[r²SCAN with semicore states] a-InGaZnO4 cooled at a rate of 270 × 10¹² K/s, In atom (bonded to 5 O at 2.05 to 2.22 Å), defect-free, quenched sample 1 (remark: such values missed their lab check, which had only other elements; a learned potential made the glass): ¹¹⁵In quadrupolar coupling constant C_Q = -220 MHz
[transition-state theory on ωB97M-V//r²SCAN+rVV10] amorphous SiO2 with 4.1 OH per 100 Å² of surface, reaction C3H9OSi* + H* → C3H10OSi at a full inhibitor layer of hexamethyldisilazane (bound by SiMe3(NHSiMe3) + H* → SiC3H9* + SiC3H11N; 2.8 per nm²), 1.45 nm² cell (remark: r2SCAN+rVV10 missed its lab check on layers' densities and losses; a lower path may exist; an unconfirmed saddle; one patch of a glass that a learned potential made; the loss may only thin the layer; the slab has a lower form; with estimated vibrations): log10 of the net rate per site in s⁻¹ at 150 °C, ignoring competing reactions = -5.7, log10 of the net rate per site in s⁻¹ at 250 °C, ignoring competing reactions = -1.7, log10 of the net rate per site in s⁻¹ at 350 °C, ignoring competing reactions = 0.8, log10 of the net rate per site in s⁻¹ at 450 °C, ignoring competing reactions = 2.6
[r²SCAN+rVV10] 6-atom copper cluster on the (0001) surface of ruthenium, lowest form found, unreacted with the surface (remark: this method missed its lab check): energy per metal atom referenced to the bulk phase of the metal = 0.16 eV, average binding energy per atom of the supported cluster, free-atom reference (positive = bound) = 3.97 eV, binding energy relative to separate adsorbed clusters of 4 and 2 atoms (positive if bound) = 0.77 eV, binding energy relative to separate adsorbed clusters of 3 and 3 atoms (positive if bound) = 0.70 eV
[r²SCAN+rVV10//rev-vdW-DF2] decomposition of surface-bound BH3 to surface-bound BH2 and hydrogen adatom on Mo(321) (remark: not checked against measurements): reaction energy with each species adsorbed separately = -0.73 eV
[transition-state theory on HSE06-D3(BJ)//r²SCAN+rVV10] amorphous HfO2 with 6.7 OH per 100 Å² of surface, reaction O-H* + Hf(NMe2)4 → O-Hf(NMe2)3* + HNMe2 (Hf(NMe2)4 = tetrakis(dimethylamido)hafnium) at a full inhibitor layer of pivalic acid (bound by tBuCOOH + OH* → C5H9O2* + H2O; 3.3 per nm²), less one molecule per cell,, 1.19 nm² cell, gas at 10 Pa (remark: not checked against measurements; one patch of a glass that a learned potential made; with estimated vibrations): log10 of the net rate per site in s⁻¹ at 150 °C, ignoring competing reactions = -7.7, log10 of the net rate per site in s⁻¹ at 250 °C, ignoring competing reactions = -7.6, log10 of the net rate per site in s⁻¹ at 350 °C, ignoring competing reactions = -7.6
[r²SCAN molecular dynamics] restructured model of amorphous Si3N4 containing NH2 and NH, one impact of a neutral 15 eV Ar atom, incident along the normal, on a line that passes 1.12 Å from N 4.2 Å below the top and 0.41 Å from Si 5.2 Å below the top, slab at 0 K (remark: not checked against measurements; the total energy wasn't well conserved; one trajectory, not a mean; a learned potential made the glass): kinetic energy of the scattered Ar = 2.84 eV, kinetic energy of reflected argon normalised to its impact energy (E/E0) = 18.9 %